1. CaHfNi2Al4 [Amm2]: r²SCAN theoretical Eg 0.00 eV
2. ClNdTe [P4/nmm]: r2SCAN+rVV10 normalized first moment of the occupied Cl 3p projected density of states about the VBM -4.60 eV
3. RbKMg2P2 [P4mm]: r2SCAN+rVV10 in-plane electron effective mass m*ab 0.23 m_e, electron m* (∥ c) 0.26 m_e
4. La₂NRu₂Sn₂ [C2/m]: r²SCAN n(La 5d) per atom summed over filled states 2.0, occupied La 5d band center relative to the Fermi level -2.36 eV, n(La 4f) per atom summed over filled states 0.2, occupied La 4f band center relative to the Fermi level -1.81 eV, n(Ru 4d) per atom summed over filled states 7.1, occupied Ru 4d band center relative to the Fermi level -2.53 eV
5. LaAu2Al5 [Immm]: r²SCAN L* value 82, CIELAB a* 0.00, b* value -3, C* 3
6. Al₂MgPd₂ [P4/mbm]: r²SCAN elastic stiffness constant C11 204 GPa, elastic stiffness constant C12 92.8 GPa, elastic stiffness constant C13 95.8 GPa, elastic stiffness constant C33 179 GPa, elastic stiffness constant C44 61.7 GPa, elastic stiffness constant C66 51.9 GPa
7. Cl₂Li₅S₄Sb [Amm2]: r²SCAN a-axis electron effective mass 0.62 m_e, electron m* (∥ b) 1.9 m_e, electron m* (∥ c) 17 m_e
8. ordered Mg₀.₂₅Zn₀.₇₅S [I4̄2m]: r²SCAN elastic stiffness constant C11 97.6 GPa, elastic stiffness constant C12 61.0 GPa, elastic stiffness constant C13 61.2 GPa, elastic stiffness constant C33 97.5 GPa, elastic stiffness constant C44 43.1 GPa, elastic stiffness constant C66 43.1 GPa